formula, space group, case, theory, remark, result
InGa7As8, F-43m, "Mg on Ga's site, site 4b at 0.5 0.5 0.5, in the growth that favours it most", r2SCAN with HSE06 band edges, -, energy of formation for net charge 0 with the electron chemical potential at the VBM 0.83 eV; energy of formation for net charge -1 with the electron chemical potential at the VBM 0.86 eV
Ga3AlN4, P-43m, "Al on Ga's site, in the growth that favours it most", r2SCAN with HSE06 band edges, -, energy of formation for net charge 0 with the electron chemical potential at the VBM -0.03 eV
PZT 50/50, No. 160, "Pb-site Ta (TaPb), site 3a at 0 0 0, in the growth that favours it most", r2SCAN with HSE06 band edges, further charges may be stable, energy of formation for net charge +3 with the electron chemical potential at the VBM -3.27 eV; energy of formation for net charge +2 with the electron chemical potential at the VBM -0.09 eV; energy of formation for net charge +1 with the electron chemical potential at the VBM 3.21 eV
MgHg3S4, No. 215, "S-site F (FS), in the growth that favours it most", r2SCAN+rVV10 with HSE06 band edges, -, energy of formation for net charge +1 with the electron chemical potential at the VBM 0.36 eV; energy of formation for net charge 0 with the electron chemical potential at the VBM 1.72 eV; energy of formation for net charge -1 with the electron chemical potential at the VBM 3.10 eV
BaB2Se4, No. 66, "Ba-site K (KBa), in the growth that favours it most", r2SCAN+rVV10 with HSE06 band edges, further charges may be stable, energy of formation for net charge 0 with the electron chemical potential at the VBM 0.93 eV; energy of formation for net charge -1 with the electron chemical potential at the VBM 1.20 eV
SrIn2Se4, No. 70, "Sr-site La (LaSr), site 8a at 0.12 0.12 0.12, in the growth that favours it most", r2SCAN+rVV10 with HSE06 band edges, further charges may be stable, energy of formation for net charge +1 with the electron chemical potential at the VBM -1.42 eV
Tl2GeSe3, P-1, "N on Se's site, site 2i at 0.22 0.97 0.49, in the growth that favours it most", r2SCAN+rVV10 with HSE06 band edges, further charges may be stable, energy of formation for net charge 0 with the electron chemical potential at the VBM 3.02 eV; energy of formation for net charge -1 with the electron chemical potential at the VBM 3.11 eV
AgCuAl2Te4, No. 82, "antisite Cu on the Ag sublattice (CuAg), in the growth that favours it most", r2SCAN+rVV10 with HSE06 band edges, -, energy of formation for net charge 0 with the electron chemical potential at the VBM -0.01 eV
TaI2Cl3, No. 2, "Cl vacancy (VCl), site 2i at 0.27 0.0 0.25, in equilibrium with the phases into which the crystal would decompose", r2SCAN+rVV10 with HSE06 band edges, further charges may be stable, energy of formation for net charge +1 with the electron chemical potential at the VBM -0.64 eV; energy of formation for net charge 0 with the electron chemical potential at the VBM 1.00 eV
GaAl3O6, No. 148, "O-site Cl (ClO), site 18f at 0.0 0.31 0.13, in the growth that favours it most", r2SCAN with HSE06 band edges, -, energy of formation for net charge +1 with the electron chemical potential at the VBM 0.11 eV; energy of formation for net charge 0 with the electron chemical potential at the VBM 5.95 eV; energy of formation for net charge -1 with the electron chemical potential at the VBM 12.47 eV
LaMg3Bi3, No. 148, "antisite Mg on the La sublattice (MgLa), in the growth that favours it most", r2SCAN+rVV10 with HSE06 band edges, -, energy of formation for net charge 0 with the electron chemical potential at the VBM 0.75 eV; energy of formation for net charge -1 with the electron chemical potential at the VBM 0.76 eV
BaZnTe2O7, Ama2, "Zn vacancy, in the growth that favours it most", r2SCAN with HSE06 band edges, -, energy of formation for net charge -2 with the electron chemical potential at the VBM 6.65 eV
CuInZrSe3, Cmcm, "N on Se's site, site 8f at 0 0.37 0.05, in the growth that favours it most", r2SCAN with HSE06 band edges, -, energy of formation for net charge 0 with the electron chemical potential at the VBM 1.65 eV; energy of formation for net charge -1 with the electron chemical potential at the VBM 1.65 eV
Ba2TeSe2, I4/mmm, "F on Se's site, in the growth that favours it most", r2SCAN+rVV10 with HSE06 band edges, -, energy of formation for net charge +1 with the electron chemical potential at the VBM 0.67 eV; energy of formation for net charge 0 with the electron chemical potential at the VBM 1.32 eV; energy of formation for net charge -1 with the electron chemical potential at the VBM 2.27 eV
TeSe2, R-3m, "interstitial Li, in the growth that favours it most", r2SCAN+rVV10 with HSE06 band edges, -, energy of formation for net charge +1 with the electron chemical potential at the VBM -0.06 eV; energy of formation for net charge 0 with the electron chemical potential at the VBM 0.35 eV
orthorhombic barium titanium oxide, -, "O-site F (FO), site 4e at 0.5 0.24 0.27, in the growth that favours it most", r2SCAN with HSE06 band edges, "further charges may be stable; By its imaginary polar vibration the perfect crystal would distort at 0 K, and these numbers are for the undistorted form", energy of formation for net charge +1 with the electron chemical potential at the VBM -3.35 eV